Simulation summary

We ran HSE06 on r2SCAN geometries on hexagonal SiC (4H, P6₃mc) with 1.3×10²¹ Mn atoms/cm³ occupying 2.78% of the Si positions (neutral dopant in a periodic supercell, quasi-cubic site with 4 C neighbors, undoped r2SCAN lattice parameters, 3m site symmetry, without SOC) (remark: not checked against measurements; another form is close in energy, and other methods may prefer it) and found that its calculated mean energy of the third-lowest majority-spin Mn d level in the gap (above the valence band edge) is 2.09 eV, its calculated bottom of the third-lowest majority-spin Mn d level in the gap (above the valence band edge) is 2.06 eV, its calculated top of the third-lowest majority-spin Mn d level in the gap (above the valence band edge) is 2.11 eV, its filling of the third-lowest majority-spin Mn d level in the gap is 0.0 % and its share on Mn of the third-lowest majority-spin Mn d level in the gap is 48 %.